Computed values

Q: What does PBEsol (partly with r2SCAN force constants) + T-matrix and Boltzmann transport give for Na incorporated on the C sublattice in β-silicon carbide (defect charge +3, Na in a relaxed off-site position, scattering by free carriers excluded, 1e20 defects per cm³) (remark: the same calculation in r2SCAN missed its lab check on dopants that give free carriers; the defect's scattering is probably a little low; from a small supercell, whose images affect the defect strongly; rough, as a distortion around the defect is nearly unstable)?
A: The lattice thermal conductivity at 300 K (free paths limited by boundaries to 20 nm) is 27.5 W/(m K), the lattice thermal conductivity at 300 K (free paths limited by boundaries to 100 nm) is 57.5 W/(m K) and the lattice thermal conductivity at 300 K (free paths limited by boundaries to 1000 nm) is 91.5 W/(m K).